{"compound": "hexagonal La₃AgSnS₇", "space_group": "P6₃, No. 173", "system": "Cl replacing S (ClS) (site 2 of 3), 1 in 14", "method": "Hartree-Fock", "total spin moment m_s of the cell [Bohr magnetons]": 1, "maximum spin magnetic moment on a single atom [Bohr magnetons]": 0.366}
{"compound": "SrPuO4", "space_group": "R-3m", "system": "Ta substituting for Pu, 25% Ta", "method": "HSE06", "total spin moment m_s of the cell [Bohr magnetons]": 5, "maximum spin magnetic moment on a single atom [Bohr magnetons]": 2.073}
{"compound": "defect chalcopyrite manganese gallium selenide", "system": "Cr replacing Mn (CrMn), 1 in 5", "method": "PBEsol", "total spin moment m_s of the cell [Bohr magnetons]": 24, "maximum spin magnetic moment on a single atom [Bohr magnetons]": 4.192}
{"compound": "tetragonal magnesium orthotitanate", "system": "Mn replacing Ti (MnTi), 1 in 4", "method": "SOGGA", "total spin moment m_s of the cell [Bohr magnetons]": 3.001, "maximum spin magnetic moment on a single atom [Bohr magnetons]": 2.743}
{"compound": "FePt6Cu", "space_group": "P4/mmm", "system": "Ga substituting for Cu, 1 in 4", "method": "r2SCAN", "remark": "doubtful", "total spin moment m_s of the cell [Bohr magnetons]": 18.34}
{"compound": "ScAlO3 perovskite", "space_group": "Pnma", "system": "Er substituting for Sc, 1 in 8", "method": "PBEsol", "total spin moment m_s of the cell [Bohr magnetons]": 3, "maximum spin magnetic moment on a single atom [Bohr magnetons]": 2.868}
{"compound": "trigonal ordered Sn₀.₃₁₂₅Ge₀.₄₃₇₅Si₀.₂₅", "space_group": "P3m1, No. 156", "system": "Al replacing Sn (AlSn) (next to 3 Si and 1 Sn), 1 in 15", "method": "HSE06", "remark": "doubtful", "total spin moment m_s of the cell [Bohr magnetons]": 0.500, "maximum spin magnetic moment on a single atom [Bohr magnetons]": 0.029}
{"compound": "RaPdO3", "space_group": "P63mc", "system": "Ag substituting for Pd, 1 in 6", "method": "HSE06", "total spin moment m_s of the cell [Bohr magnetons]": 1, "maximum spin magnetic moment on a single atom [Bohr magnetons]": 0.250}
{"compound": "wurtz-stannite MgCu₂SiSe₄", "system": "Rh replacing Si (RhSi), 1 in 4", "method": "r2SCAN", "total spin moment m_s of the cell [Bohr magnetons]": 1, "maximum spin magnetic moment on a single atom [Bohr magnetons]": 0.469}
{"compound": "tetragonal GaAl₂BN₄", "space_group": "I4̄, No. 82", "system": "Sn replacing Ga (SnGa), 1 in 5", "method": "r2SCAN", "remark": "doubtful: the moment doesn't fit the electron count, so bands are partly filled on this k-mesh", "total spin moment m_s of the cell [Bohr magnetons]": 0.556, "maximum spin magnetic moment on a single atom [Bohr magnetons]": 0.050}
{"compound": "orthorhombic HfPtSi", "space_group": "Pnma, No. 62", "system": "Mn replacing Pt (MnPt), 1 in 8", "method": "PBEsol", "remark": "doubtful: the moment doesn't fit the electron count, so bands are partly filled on this k-mesh", "total spin moment m_s of the cell [Bohr magnetons]": 2.034, "maximum spin magnetic moment on a single atom [Bohr magnetons]": 1.687}
{"compound": "Ba3MgFe2O9", "space_group": "P-3m1", "system": "neutral Fe vacancy, 30-atom cell", "method": "r2SCAN", "total spin moment m_s of the cell [Bohr magnetons]": 2, "maximum spin magnetic moment on a single atom [Bohr magnetons]": 2.360}